Simulation summary

At the r²SCAN+rVV10 level, a free-standing Hf0.5Zr0.5O2 slab (parent phase: monoclinic P21/c, orientation: (-111), cation layers: 6) (Hf and Zr in alternate planes, bare, doped with 1 Ba for Hf and 1 O vacancy per 44 Å² cell, dopants in the outermost cation layer) (remark: this method missed its lab check) shows a segregation energy from the film's middle (negative if favorable) of -3.058 eV per Ba.